Crystal  Space group  Case  Functional  Remark  Result
amorphous In-Ga-Zn-O (In:Ga:Zn = 1:3:6)  -  Zn atom (bonded to 4 O; to 5 O without the defect; 2.55 Å from the defect) at an O vacancy (charge +2; the missing O was bonded to 1 Ga and 3 Zn; nearest metals Zn at 2.3 Å, Zn at 2.5 Å, Zn at 2.6 Å, Ga at 2.8 Å and Zn at 3.2 Å)  LAK on r²SCAN geometries  such values missed their lab check; a learned potential made the glass; includes a lasting rearrangement of the glass  quadrupole coupling C_Q of ⁶⁷Zn 26.2 MHz
TaC (tantalum(IV) carbide)  Fm-3m  stretched along [110], otherwise unconstrained  DFT-PBEsol  -  true tensile stress (at 1% tensile strain) 5.13 GPa; true tensile stress (at 2.5% tensile strain) 12.4 GPa; true tensile stress (at 5% tensile strain) 22.8 GPa; true tensile stress (at 7.5% tensile strain) 31.9 GPa
MoP (molybdenum monophosphide)  P-6m2  vacancy-mediated migration of osmium, substitutional on the P site, paired with V_P  PBEsol on r²SCAN geometries  the same calculation in r2SCAN missed its lab check; an upper bound  activation energy of diffusion at a fixed vacancy concentration 1.23 eV
surface reaction CH3I* → CH3* + I* over ZrSi2(021), Si-terminated, axes c < a < b  -  -  optB88-vdW//rev-vdW-DF2  not checked against measurements  reaction energy (each species adsorbed separately) -2.12 eV